Computed values

the gas-phase ion-pair formation e⁻ + In(dmae) → In⁺ + dmae⁻ + e⁻ (dmae: 2-dimethylaminoethoxo) was studied in r²SCAN-D4//ωB97X-D3(BJ) (remark: not checked against measurements), where its thermochemical threshold Eth(0 K) equals 7.95 eV. Within CCSD(T)//ωB97X-D3(BJ), the gas-phase dissociative electron attachment e⁻ + Te(tBu) → Te⁻ + tBu (remark: not checked against measurements) is found to have a thermochemical threshold Eth(0 K) of 0.13 eV. the gas-phase dissociative ionization e⁻ + BCl(NMe3) → BCl + NMe3⁺ + 2 e⁻ was studied in r²SCAN-D4//ωB97X-D3(BJ) (remark: not checked against measurements), where its thermochemical threshold Eth(0 K) equals 8.09 eV. the gas-phase dissociative ionization e⁻ + V(vinyl)Cl3 → V(vinyl)Cl2 + Cl⁺ + 2 e⁻ was studied in ωB97M-V//ωB97X-D3(BJ) (remark: not checked against measurements), where its thermochemical threshold Eth(0 K) equals 16.00 eV. the dipolar dissociation (DD) channel e⁻ + SeI3 → I⁻ + [SeI2]⁺ + e⁻ (gas phase) was studied in B2GP-PLYP-D3(BJ)//ωB97X-D3(BJ) (remark: not checked against measurements), where its thermochemical threshold Eth(0 K) equals 5.90 eV. the gas-phase dissociative ionization e⁻ + SiMe(OH)3 → Si(OH)3 + CH3⁺ + 2 e⁻ was studied in ωB97M-V//ωB97X-D3(BJ) (remark: not checked against measurements), where its thermochemical threshold Eth(0 K) equals 13.95 eV. the gas-phase dissociative electron attachment e⁻ + ZrH2F → ZrH2 + F⁻ was studied in r²SCAN-D4//ωB97X-D3(BJ) (remark: not checked against measurements), where its thermochemical threshold Eth(0 K) equals 3.57 eV. Within B2GP-PLYP-D3(BJ)//ωB97X-D3(BJ), the gas-phase ion-pair formation e⁻ + PMe3 → PMe2⁺ + CH3⁻ + e⁻ (remark: not checked against measurements) is found to have a thermochemical threshold Eth(0 K) of 10.98 eV. e + HfH3Cl → H + HfH2Cl+ + 2e (dissociative ionization, gas phase) was studied in CCSD(T)//ωB97X-D3(BJ) (remark: not checked against measurements), where its thermochemical threshold Eth(0 K) equals 10.76 eV. the gas-phase dissociative ionization e⁻ + Et2S2 → CH3CH2SSCH2CH2 + H⁺ + 2 e⁻ (parent molecule: diethyl disulfide) was studied in PBE0-D3(BJ)//ωB97X-D3(BJ) (remark: not checked against measurements), where its thermochemical threshold Eth(0 K) equals 17.74 eV. Within PBE0-D3(BJ)//ωB97X-D3(BJ), the gas-phase ion-pair formation e⁻ + BCl2(PH3) → BCl(PH3)⁺ + Cl⁻ + e⁻ (remark: not checked against measurements) is found to have a thermochemical threshold Eth(0 K) of 7.86 eV. Within CCSD(T)//ωB97X-D3(BJ), the gas-phase dissociative electron attachment e⁻ + InF3(CO) → InF2(CO) + F⁻ (remark: not checked against measurements) is found to have a thermochemical threshold Eth(0 K) of 1.35 eV. dissociative electron ionisation of an isolated CBr2I molecule giving neutral CBrI, Br⁺ and 2 outgoing electrons was studied in r²SCAN-D4//ωB97X-D3(BJ) (remark: not checked against measurements), where its thermochemical threshold Eth(0 K) equals 14.34 eV. Within ωB97M-V//ωB97X-D3(BJ), the gas-phase dissociative ionization e⁻ + CoCp2 → CoCp + Cp⁺ + 2 e⁻ (remark: not checked against measurements; a ground state's spin is unsure) is found to have a thermochemical threshold Eth(0 K) of 11.83 eV. the gas-phase dissociative ionization e⁻ + TiHCl3 → TiHCl2 + Cl⁺ + 2 e⁻ was studied in r²SCAN-D4//ωB97X-D3(BJ) (remark: not checked against measurements), where its thermochemical threshold Eth(0 K) equals 17.49 eV. Within ωB97M-V//ωB97X-D3(BJ), dissociative electron ionisation of an isolated CBr2I molecule giving neutral CBr2, I⁺ and 2 outgoing electrons (remark: not checked against measurements) is found to have a thermochemical threshold Eth(0 K) of 11.96 eV. the gas-phase dissociative ionization e⁻ + GeMe3(OH) → GeMe3⁺ + OH + 2 e⁻ was studied in PBE0-D3(BJ)//ωB97X-D3(BJ) (remark: not checked against measurements), where its thermochemical threshold Eth(0 K) equals 10.67 eV. the gas-phase dissociative electron attachment e⁻ + SiH2(NEtMe) → SiH(NEtMe) + H⁻ was studied in B2GP-PLYP-D3(BJ)//ωB97X-D3(BJ) (remark: not checked against measurements), where its thermochemical threshold Eth(0 K) equals 1.62 eV. Within PBE0-D3(BJ)//ωB97X-D3(BJ), the gas-phase dissociative ionization e⁻ + ZnMe2 → ZnMe⁺ + CH3 + 2 e⁻ (remark: not checked against measurements) is found to have a thermochemical threshold Eth(0 K) of 10.35 eV. Within ωB97M-V//ωB97X-D3(BJ), the gas-phase dissociative ionization e⁻ + WCp2H2 → WCpH2 + Cp⁺ + 2 e⁻ (remark: not checked against measurements; a ground state's spin is unsure) is found to have a thermochemical threshold Eth(0 K) of 13.69 eV. the gas-phase dissociative ionization e⁻ + PtO2 → PtO⁺ + O + 2 e⁻ was studied in B2GP-PLYP-D3(BJ)//ωB97X-D3(BJ) (remark: not checked against measurements), where its thermochemical threshold Eth(0 K) equals 15.50 eV. e + HfCl2Br → Cl + HfClBr+ + 2e (dissociative ionization, gas phase) was studied in B2GP-PLYP-D3(BJ)//ωB97X-D3(BJ) (remark: not checked against measurements), where its thermochemical threshold Eth(0 K) equals 12.60 eV. the electron-attachment-induced cleavage of vapor-phase IrF3 into neutral IrF2 and the atomic fluorine anion was studied in ωB97M-V//ωB97X-D3(BJ) (remark: not checked against measurements), where its thermochemical threshold Eth(0 K) equals -0.35 eV. the electron-attachment-induced cleavage of vapor-phase HNiPr2 into neutral (CH3)2CHNHC(CH3)2 and the atomic hydrogen anion (parent molecule: diisopropylamine) was studied in PBE0-D3(BJ)//ωB97X-D3(BJ) (remark: not checked against measurements), where its thermochemical threshold Eth(0 K) equals 2.99 eV. Within r²SCAN-D4//ωB97X-D3(BJ), the gas-phase ion-pair formation e⁻ + GeCl2(NMe2) → GeCl(NMe2)⁺ + Cl⁻ + e⁻ (remark: not checked against measurements) is found to have a thermochemical threshold Eth(0 K) of 6.85 eV. Within ωB97M-V//ωB97X-D3(BJ), the gas-phase ion-pair formation e⁻ + CrO2H(OiPr) → CrO2(OiPr)⁺ (rearranged) + H⁻ + e⁻ (remark: not checked against measurements) is found to have a thermochemical threshold Eth(0 K) of 9.65 eV. the gas-phase dissociative ionization e⁻ + SnF4(OMe2) → SnF4 + Me2O⁺ + 2 e⁻ was studied in r²SCAN-D4//ωB97X-D3(BJ) (remark: not checked against measurements), where its thermochemical threshold Eth(0 K) equals 10.41 eV. Within B2GP-PLYP-D3(BJ)//ωB97X-D3(BJ), the gas-phase dissociative electron attachment e⁻ + SiF4(py) → SiF3(py)⁻ (as loosely held pieces) + F (py: pyridine) (remark: not checked against measurements) is found to have a thermochemical threshold Eth(0 K) of 4.58 eV. the dissociative (e,2e) ionization of gas-phase SnH3(SH) to SH⁺ and neutral SnH3 was studied in ωB97M-V//ωB97X-D3(BJ) (remark: not checked against measurements), where its thermochemical threshold Eth(0 K) equals 13.48 eV. dissociative electron ionisation of an isolated BH3(OH2) molecule giving neutral BH2(OH2), H⁺ and 2 outgoing electrons was studied in ωB97M-V//ωB97X-D3(BJ) (remark: not checked against measurements), where its thermochemical threshold Eth(0 K) equals 17.87 eV. the gas-phase dissociative ionization e⁻ + SbH2(NHMe) → SbH(NHMe) + H⁺ + 2 e⁻ was studied in ωB97M-V//ωB97X-D3(BJ) (remark: not checked against measurements), where its thermochemical threshold Eth(0 K) equals 16.13 eV. the gas-phase ion-pair formation e⁻ + Mo(O)EtCl → Mo(O)Et⁺ (rearranged) + Cl⁻ + e⁻ was studied in B2GP-PLYP-D3(BJ)//ωB97X-D3(BJ) (remark: not checked against measurements; a ground state's spin is unsure), where its thermochemical threshold Eth(0 K) equals 8.32 eV.